Computed values

When the gas-phase dissociative ionization e⁻ + CuCp(NH3) → Cu(NH3)⁺ + Cp + 2 e⁻ is calculated with PBE0-D3(BJ)//ωB97X-D3(BJ) (remark: not checked against measurements), the thermochemical threshold energy at 0 K is 8.95 eV.

When the gas-phase dissociative ionization e⁻ + W(OMe)3 → W(OMe)2⁺ + OCH3 + 2 e⁻ is calculated with PBE0-D3(BJ)//ωB97X-D3(BJ) (remark: not checked against measurements), the thermochemical threshold energy at 0 K is 9.90 eV.

We ran r2SCAN-D4//ωB97X-D3(BJ) on the gas-phase dissociative electron attachment e⁻ + PhCF3 → Ph⁻ + CF3 (parent molecule: trifluoromethylbenzene) (remark: not checked against measurements) and found that its thermochemical threshold energy at 0 K is 3.50 eV.

When the gas-phase dissociative ionization e⁻ + HfHF → HfH⁺ + F + 2 e⁻ is calculated with CCSD(T)//ωB97X-D3(BJ) (remark: not checked against measurements), the thermochemical threshold energy at 0 K is 13.63 eV.

When the gas-phase ion-pair formation e⁻ + RuH2F → RuHF⁺ + H⁻ + e⁻ is calculated with CCSD(T)//ωB97X-D3(BJ) (remark: not checked against measurements; a species has a lower, rearranged form), the thermochemical threshold energy at 0 K is 10.55 eV.

We ran r2SCAN-D4//ωB97X-D3(BJ) on the SbOCl + Cl⁺ + 2e⁻ channel in the electron ionization of gas-phase SbOCl2 (remark: not checked against measurements) and found that its thermochemical threshold energy at 0 K is 14.92 eV.

We ran ωB97M-V//ωB97X-D3(BJ) on the gas-phase ion-pair formation e⁻ + TeOCl2 → TeCl2⁺ + O⁻ + e⁻ (remark: not checked against measurements) and found that its thermochemical threshold energy at 0 K is 10.88 eV.

We ran B2GP-PLYP-D3(BJ)//ωB97X-D3(BJ) on the gas-phase dissociative electron attachment e⁻ + AlMe2(O2CH) → AlMe2 + O2CH⁻ (remark: not checked against measurements) and found that its thermochemical threshold energy at 0 K is 2.52 eV.

When the gas-phase dissociative electron attachment e⁻ + Rh(CO)2(NO) → Rh(CO)(NO)⁻ + CO is calculated with B2GP-PLYP-D3(BJ)//ωB97X-D3(BJ) (remark: not checked against measurements), the thermochemical threshold energy at 0 K is 0.61 eV.

We ran PBE0-D3(BJ)//ωB97X-D3(BJ) on the gas-phase ion-pair formation e⁻ + SbMe2(iPr) → SbMe2⁻ + iPr⁺ + e⁻ (remark: not checked against measurements) and found that its thermochemical threshold energy at 0 K is 8.74 eV.

We ran CCSD(T)//ωB97X-D3(BJ) on the gas-phase reaction e + As(NH2)3 → NH2⁺ + As(NH2)2 + 2e (remark: not checked against measurements) and found that its thermochemical threshold energy at 0 K is 14.16 eV.

We ran PBE0-D3(BJ)//ωB97X-D3(BJ) on the gas-phase reaction e + BCl(NH2) → NH2⁺ + BCl + 2e (remark: not checked against measurements) and found that its thermochemical threshold energy at 0 K is 15.41 eV.

When the EI fragmentation pathway TaCl + e⁻ → Ta⁺ + Cl + 2e⁻ (gas phase) is calculated with CCSD(T)//ωB97X-D3(BJ) (remark: not checked against measurements; includes a large, rough spin-orbit shift; a ground state's spin is unsure; an atom's spin-orbit lowering may be too small), the thermochemical threshold energy at 0 K is 11.92 eV.

We ran PBE0-D3(BJ)//ωB97X-D3(BJ) on the polar dissociation of an isolated NCO molecule to CN⁻ and O⁺ by electron impact (parent molecule: the neutral radical of the isocyanato ligand) (remark: not checked against measurements) and found that its thermochemical threshold energy at 0 K is 16.12 eV.

We ran r2SCAN-D4//ωB97X-D3(BJ) on the gas-phase dissociative electron attachment e⁻ + IrH2Cl → IrHCl⁻ + H (remark: not checked against measurements; includes a large, rough spin-orbit shift) and found that its thermochemical threshold energy at 0 K is 0.50 eV.

We ran CCSD(T)//ωB97X-D3(BJ) on Cl⁻ production by DEA to gas-phase PFCl2 with PFCl as the neutral fragment (remark: not checked against measurements) and found that its thermochemical threshold energy at 0 K is -0.09 eV.